Crystal & System & Method & Remark & Result \\
\hline
transition state for gas-phase oxidative addition of HCl to Ir(CH2CHCH2)(CO)3 to give IrH(CH2CHCH2)Cl(CO)3 & singlet path & ωB97X-D3(BJ) & - & Cl-H distance (breaking bond) 1.53 Å; Cl-H Mayer bond order (breaking bond) 0.54; Ir-Cl distance (forming bond) 2.56 Å; Ir-Cl Mayer bond order (forming bond) 0.39; Ir-H distance (forming bond) 1.75 Å; Ir-H Mayer bond order (forming bond) 0.37 \\
gaseous HCl⁻ & doublet, in loosely held pieces, anion of: hydrogen chloride & ωB97X-D3(BJ) & the ion is at best metastable & Cl-H distance 2.030 Å \\
gas-phase oxidative addition Rh(acac)(cod) + HCl → RhH(acac)(cod)Cl & acac: acetylacetonate, cod: 1,5-cyclooctadiene & ωB97X-D3(BJ) & a species has a lower, rearranged form & Cl-H distance (broken bond, in the product) 2.62 Å; Cl-H Mayer bond order (broken bond, in the product) 0.00; Rh-Cl distance (new bond in the product) 2.32 Å; Rh-Cl Mayer bond order (new bond in the product) 0.88; Rh-H distance (new bond in the product) 1.51 Å; Rh-H Mayer bond order (new bond in the product) 0.85 \\
gas-phase oxidative addition Ir(MeCp) + HCl → IrH(MeCp)Cl & - & ωB97X-D3(BJ) & - & Cl-H distance (broken bond, in the product) 2.71 Å; Cl-H Mayer bond order (broken bond, in the product) 0.00; Ir-Cl distance (new bond in the product) 2.27 Å; Ir-Cl Mayer bond order (new bond in the product) 0.92; Ir-H distance (new bond in the product) 1.60 Å; Ir-H Mayer bond order (new bond in the product) 0.94 \\
the gas-phase abstraction SiH3N(CH3)2 + Cl → SiH3N(CH2)(CH3) + HCl & - & ωB97X-D3(BJ) & - & Cl-H distance (new bond in the second product) 1.28 Å; Cl-H Mayer bond order (new bond in the second product) 0.99; Hirshfeld charge on the Cl in the second product -0.13 e \\
reactant complex of the gas-phase oxidative addition Ru(chd)(CO)2 + HCl → RuH(chd)Cl(CO)2 & singlet; chd: 1,3-cyclohexadiene & ωB97X-D3(BJ) & - & Cl-H distance (bond that the reaction breaks) 1.28 Å; Cl-H Mayer bond order (bond that the reaction breaks) 0.95; Ru-Cl distance (bond that the reaction forms) 2.56 Å; Ru-Cl Mayer bond order (bond that the reaction forms) 0.34; Ru-H distance (bond that the reaction forms) 3.15 Å; Ru-H Mayer bond order (bond that the reaction forms) 0.00 \\
gas-phase oxidative addition Ru(chd)(CO)2 + HCl → RuH(chd)Cl(CO)2 & chd: 1,3-cyclohexadiene & ωB97X-D3(BJ) & the path may end in a higher isomer of the product & Cl-H distance (broken bond, in the product) 3.95 Å; Cl-H Mayer bond order (broken bond, in the product) 0.03; Ru-Cl distance (new bond in the product) 2.45 Å; Ru-Cl Mayer bond order (new bond in the product) 0.80; Ru-H distance (new bond in the product) 1.59 Å; Ru-H Mayer bond order (new bond in the product) 0.79 \\
vapor-phase oxidative addition (OA) step Mo(CO)5 + HCl → MoHCl(CO)5 & - & ωB97X-D3(BJ) & - & Cl-H distance (broken bond, in the product) 3.99 Å; Cl-H Mayer bond order (broken bond, in the product) 0.00; Mo-Cl distance (new bond in the product) 2.46 Å; Mo-Cl Mayer bond order (new bond in the product) 0.96; Mo-H distance (new bond in the product) 1.70 Å; Mo-H Mayer bond order (new bond in the product) 0.70 \\
HCl oxidative addition at Ir(Me-amd)(CO)2 forming IrH(Me-amd)Cl(CO)2 in the gas phase & Me-amd: N,N'-dimethylacetamidinate & ωB97X-D3(BJ) & the path may end in a higher isomer of the product & Cl-H distance (broken bond, in the product) 4.02 Å; Cl-H Mayer bond order (broken bond, in the product) 0.10; Ir-Cl distance (new bond in the product) 2.45 Å; Ir-Cl Mayer bond order (new bond in the product) 0.60; Ir-H distance (new bond in the product) 1.58 Å; Ir-H Mayer bond order (new bond in the product) 0.80 \\
the transition state of the gas-phase oxidative addition W(CO)5 + HCl → WHCl(CO)5 & singlet path & ωB97X-D3(BJ) & - & Cl-H distance (breaking bond) 1.66 Å; Cl-H Mayer bond order (breaking bond) 0.36; W-Cl distance (forming bond) 2.57 Å; W-Cl Mayer bond order (forming bond) 0.59; W-H distance (forming bond) 1.80 Å; W-H Mayer bond order (forming bond) 0.45 \\
the gas-phase oxidative addition MoCp(CO)(NO) + HCl → MoHCpCl(CO)(NO) & - & ωB97X-D3(BJ) & - & Cl-H distance (reacting bond in the second reactant) 1.28 Å; Cl-H Mayer bond order (reacting bond in the second reactant) 0.99; Hirshfeld charge on the Cl in the second reactant -0.13 e \\
gas-phase abstraction from SiH2I2 by atomic chlorine to form SiHI2 and HCl & - & ωB97X-D3(BJ) & - & Cl-H distance (new bond in the second product) 1.28 Å; Cl-H Mayer bond order (new bond in the second product) 0.99; Hirshfeld charge on the Cl in the second product -0.13 e \\